DFT results

r2SCAN+rVV10 run on freestanding (111)-oriented Hf0.5Zr0.5O2 thin film 5 cation layers thick, cut from the ferroelectric orthorhombic Pca2_1 phase, polarization along c, alternating Hf and Zr planes, 2 O per 45 Å² cell on each surface replaced by 2 F each (remark: not checked against measurements) finished: effective coordination number CN_eff for cation plane 1, starting from the surface with positive polarization charge = 6.3, effective coordination number CN_eff for cation plane 2, starting from the surface with positive polarization charge = 6.6, effective coordination number CN_eff for cation plane 3, starting from the surface with positive polarization charge = 6.6, effective coordination number CN_eff for cation plane 4, starting from the surface with positive polarization charge = 6.5, effective coordination number CN_eff for cation plane 5, starting from the surface with positive polarization charge = 6.0
r2SCAN+rVV10 run on unsupported (100) thin film of brookite-phase TiO2 with 6 cation layers, planes indexed using lattice constants 9.2, 5.4, 5.1 Å, after adsorption of 1 HF on each face of the 28 Å² cell (remark: not checked against measurements) finished: effective coordination number (ECN) in cation layer 1 from the surface, top and bottom averaged = 4.9, effective coordination number (ECN) in cation layer 2 from the surface, top and bottom averaged = 5.9, effective coordination number (ECN) in cation layer 3 from the surface, top and bottom averaged = 5.8
r2SCAN+rVV10 run on freestanding (111)-oriented HfO2 thin film 5 cation layers thick, cut from the ferroelectric orthorhombic Pca2_1 phase, P along c, adsorption of 1 NH2⁻ on the P+ surface and 1 H⁺ on the P− surface per 45 Å² (remark: not checked against measurements) finished: effective coordination number CN_eff for cation plane 1, starting from the surface with positive polarization charge = 6.0, effective coordination number CN_eff for cation plane 2, starting from the surface with positive polarization charge = 6.7, effective coordination number CN_eff for cation plane 3, starting from the surface with positive polarization charge = 6.8, effective coordination number CN_eff for cation plane 4, starting from the surface with positive polarization charge = 6.8, effective coordination number CN_eff for cation plane 5, starting from the surface with positive polarization charge = 5.9
r2SCAN+rVV10 run on a free-standing (-201) film of 6 cation layers cut from β (C2/m) Ga2O3, indexed on a 12.2 × 3.0 × 5.8 Å cell, in-plane lattice relaxed, with areas as cut, bare (remark: not checked against measurements) finished: effective coordination number (ECN) in cation layer 1 from the surface, top and bottom averaged = 4.6, effective coordination number (ECN) in cation layer 2 from the surface, top and bottom averaged = 4.7, effective coordination number (ECN) in cation layer 3 from the surface, top and bottom averaged = 4.9
r2SCAN+rVV10 run on freestanding (010)-oriented ZrO2 thin film 6 cation layers thick, cut from the ferroelectric orthorhombic Pca2_1 phase, c as the polar axis, biaxial strain of -1.5%, no adsorbates (remark: not checked against measurements) finished: effective coordination number (ECN) in cation layer 1 from the surface, top and bottom averaged = 5.5, effective coordination number (ECN) in cation layer 2 from the surface, top and bottom averaged = 6.8, effective coordination number (ECN) in cation layer 3 from the surface, top and bottom averaged = 6.9
r2SCAN+rVV10 run on (100) slab in vacuum with 3 cation layers cleaved from bulk θ-Al2O3 (space group C2/m), bare slab, Miller indices for a 11.8 × 2.9 × 5.6 Å cell (remark: not checked against measurements) finished: effective coordination number (ECN) in cation layer 1, counting from the face with higher E_vac = 4.2, effective coordination number (ECN) in cation layer 2, counting from the face with higher E_vac = 4.9, effective coordination number (ECN) in cation layer 3, counting from the face with higher E_vac = 4.5
r2SCAN+rVV10 run on a free-standing (100) film of 8 cation layers cut from cubic (fluorite, Fm-3m) CeO2, bare (remark: not checked against measurements) finished: effective coordination number (ECN) in cation layer 1 from the surface, top and bottom averaged = 5.4, effective coordination number (ECN) in cation layer 2 from the surface, top and bottom averaged = 7.5, effective coordination number (ECN) in cation layer 3 from the surface, top and bottom averaged = 7.9, effective coordination number (ECN) in cation layer 4 from the surface, top and bottom averaged = 8.0